First-principles data

## PtPd2Te3Se3 [P3m1, #156], (11-20) facet, 3.9 Å slab
r2SCAN meta-GGA results
average nearest-neighbor distance: 2.514 Å
extent of the slab's atomic coordinates along the surface normal: 3.188 Å
closest atom–atom distance: 2.445 Å

## TaNi4Al5 [P4/mmm], (101) surface, 11.2 Å film
r2SCAN meta-GGA results
average nearest-neighbor distance: 2.462 Å
extent of the slab's atomic coordinates along the surface normal: 10.43 Å
closest atom–atom distance: 2.350 Å

## PdAu2Cu2Zn2 [C2/m, #12], (0 0 1) facet, 18.8 Å slab
r2SCAN meta-GGA results
average nearest-neighbor distance: 2.642 Å
extent of the slab's atomic coordinates along the surface normal: 17.81 Å
closest atom–atom distance: 2.610 Å

## InGaBP3 [Cm], (010) surface, 3.7 Å film
HSE06 hybrid DFT results
average nearest-neighbor distance: 2.064 Å
extent of the slab's atomic coordinates along the surface normal: 2.225 Å
closest atom–atom distance: 1.885 Å

## Ti3RuPd4 [P4/mmm, #123], (1 1 0) facet, 9.0 Å slab
r2SCAN meta-GGA results
average nearest-neighbor distance: 2.575 Å
extent of the slab's atomic coordinates along the surface normal: 6.720 Å
closest atom–atom distance: 2.503 Å

## Hf2Zn [I4/mmm, #139], (1 0 0) facet, 6.4 Å slab
r2SCAN meta-GGA results
average nearest-neighbor distance: 2.852 Å
extent of the slab's atomic coordinates along the surface normal: 4.712 Å
closest atom–atom distance: 2.835 Å

## KFeAgF6 [C2, #5], (1 0 0) facet, 11.8 Å slab
HSE06 hybrid DFT results
average nearest-neighbor distance: 2.002 Å
extent of the slab's atomic coordinates along the surface normal: 10.65 Å
closest atom–atom distance: 1.810 Å

## Ag3Ga2, film, in (0001) orientation,, ca. 11 Å thick, outermost gallium exchanged for tin
DFT (PBEsol) results
remark: doubtful: the cells may differ in a second way, such as a distortion that only some of them made, so their differences needn't come from the stated change
average nearest-neighbor distance: 2.668 Å
vertical height h between the lowest and highest atoms: 9.774 Å
distance from a substituted site to the nearest host atom in the film: 2.706 Å

## Ni3AgSn2Bi [Cm], (010) surface, 6.3 Å film
r2SCAN meta-GGA results
average nearest-neighbor distance: 2.547 Å
extent of the slab's atomic coordinates along the surface normal: 4.359 Å
closest atom–atom distance: 2.451 Å

## PdNiGe [P-62m, #189], (10-10) facet, 10.8 Å slab
r2SCAN meta-GGA results
average nearest-neighbor distance: 2.389 Å
extent of the slab's atomic coordinates along the surface normal: 9.335 Å
closest atom–atom distance: 2.322 Å

## Ir3PtGa4 [P4/mmm, #123], (1 1 0) facet, 8.2 Å slab
r2SCAN meta-GGA results
average nearest-neighbor distance: 2.566 Å
extent of the slab's atomic coordinates along the surface normal: 6.880 Å
closest atom–atom distance: 2.475 Å

## CoCu2Al4, film, in (100) orientation,, around 12 Å in thickness, indices relative to the ordered structure's axes, outermost Al exchanged for In
DFT (PBEsol) results
average nearest-neighbor distance: 2.541 Å
vertical height h between the lowest and highest atoms: 12.10 Å
distance from a substituted site to the nearest host atom in the film: 2.625 Å